La3Rh2PtSn3 (space group P31m, trigonal); BEEF-vdW; DOS within ~0.4 eV of EF: 0.541 states/eV per atom
C-type yttria, silicon replacing oxygen, 1 in 24; HISS; computed widest DOS gap near the Fermi level EF: 2.960 eV; computed E_LUMO − E_HOMO: 2.666 eV [expt.: undoped Y2O3 (cubic, Ia-3): band gap 5.6 eV]
Au5Cu3 (space group P4/mmm, tetragonal); EAM (force field); elastic constant C44: 60.85 GPa; Hill-averaged Poisson ratio: 0.384; polycrystalline longitudinal sound velocity: 3.393 km s⁻¹; transverse elastic wave velocity in the polycrystal: 1.473 km s⁻¹; Debye temperature (elastic): 200.5 K
CaPt3Si (space group I4mm), neutral O interstitial, 25-atom cell, from the pure elements; SevenNet-l3i5 (machine-learned potential); formation energy: -0.94 eV